Simulation summary

Compound	Space group	System	Method	Seebeck coefficient α for a doping density of 1e+18/cm³ at 600 K [μV K⁻¹]	Seebeck coefficient α for a doping density of 1e+19/cm³ at 600 K [μV K⁻¹]	Seebeck coefficient α for a doping density of 1e+20/cm³ at 600 K [μV K⁻¹]	Seebeck coefficient α for a doping density of 1e+21/cm³ at 600 K [μV K⁻¹]
Sr2LaTaO6	P21/c	electrons	HSE06 + SOC	-603	-408	-232	-128